* Cs2HOCl in P2_1/m, #11: r2SCAN+D3(BJ)-ATM electron effective mass m* 0.41 m_e
* MgZnSiO4 in Imma, #74: PET-OMat-S+D3(BJ) (machine-learned potential) K0 171 GPa
* cobalt boride (Co2B) in I4/mcm, #140: r2SCAN meta-GGA minimum optical phonon frequency ω_min at the Γ point (imaginary modes negative) 151.3 cm-1
* K2NaH2F in Cm, #8, +1.2% biaxial strain in the (001) plane: r2SCAN meta-GGA (remark: without LO-TO splitting) highest-frequency Γ mode without LO–TO splitting 908 cm-1
* Rb2TeO2F4 in I4/m, #87, -1.6% uniaxial strain along [001]: GGA-PBEsol (remark: without LO-TO splitting) highest-frequency Γ mode without LO–TO splitting 807 cm-1
* IrNi intermetallic in R-3m, #166: MACE-MPA-0 (machine-learned potential) formation enthalpy 0.03 eV per atom
* yttrium niobium selenide (YNbSe4) in C2/c, #15, +1% biaxial strain in the (010) plane: GGA-PBEsol average volume per atom 24.1 Å3/atom
* Rb2VCl3F in Immm, +2.4% uniaxial strain along [001]: GGA-PBEsol (remark: not the ground state) highest spin moment of any atom 2.314 μ_B, strain energy 1.773 meV/atom, σ (uniaxial, tension positive) 0.895 GPa
* CsRbGeBr4 in I4mm, #107, -1% biaxial strain in the (110) plane: GGA-PBEsol (remark: without LO-TO splitting) highest-frequency Γ mode without LO–TO splitting 134 cm-1
* zirconium tin telluride (ZrSn3Te8) in R-3m, #166: HSE06+D3(BJ) formation enthalpy -0.32 eV per atom
* NbAsS in Immm, #71, +3% uniaxial strain along [001]: SevenNet-0 (machine-learned potential) strain energy 4.003 meV/atom, σ (uniaxial, tension positive) 2.372 GPa
* titanium zirconium carbide (TiZrC2) in R-3m, #166: r2SCAN meta-GGA average volume per atom 11.6 Å3/atom
* tantalum titanium molybdenum phosphide (TaTiMo2P4) in Amm2, #38: BEEF-vdW calculated energy band gap 0.00 eV
* LiBeAs in P63mc: PET-OMAD-S (machine-learned potential) polycrystalline shear modulus in the Voigt-Reuss-Hill approximation 59.63 GPa, Young's modulus (Voigt–Reuss–Hill average) 138.0 GPa, elastic constant C11 154.9 GPa, elastic constant C12 45.17 GPa, elastic constant C13 17.72 GPa, elastic constant C33 138.2 GPa
* potassium tantalum niobium oxide (K2TaNbO6) in Imm2, #44: r2SCAN+D3(BJ) highest Gamma-point phonon wavenumber of the calculated cell 924.1 cm-1
* VTaCSe2 in P3m1, #156: HSE06+D3(BJ) electronic DOS in a window of about ±0.2 eV centered on the Fermi energy 0.152 states/eV per atom, polycrystalline shear modulus in the Voigt-Reuss-Hill approximation 79.15 GPa, Young's modulus (Voigt–Reuss–Hill average) 187.5 GPa, elastic constant C11 313.7 GPa, elastic constant C12 54.49 GPa, elastic constant C13 28.95 GPa